Calculated properties

formula & space group & system & functional & calculated Eg [eV] \\
\hline
GaAlSb2 & P21/m & - & hybrid DFT (HSE06) & 0.58 \\
CaCdC2N4 & R-3m & SL with (m, n) = (1, 1) & optB88-vdW & 2.97 \\
Ni2Co3Pd & P-6m2 & -1.5% biaxial strain in the (11-20) plane & LDA (VWN) & 0.00 \\
LiIn2SbTe2 & I-4m2 & -0.75% equibiaxial strain in (110) & GLLB-SC & 0.94 \\
PNS & P32 & - & hybrid DFT (HSE06) & 3.62 \\
ZrSiSb2 & Amm2 & - & hybrid DFT (HSE06) & 0.00 \\
PbCd3S4 & I-42m & - & hybrid DFT (HSE06) & 2.30 \\
ZnC4H4Se4 & C2 & - & DD-PBE0 & 3.32 \\
PbHgS2 & Amm2 & on the lattice of PbSnS2 & SCAN+rVV10 & 0.00 \\
Ti2Pt2PbSi & R3m & - & DFT (LDA) & 0.68 \\
SrCaO4 & C2 & -1.5% equibiaxial strain in (001) & rSCAN & 3.38 \\
Ti2Pd2GeSi & R3m & +1.2% biaxial strain in the (0001) plane & hybrid DFT (HSE06) & 0.93 \\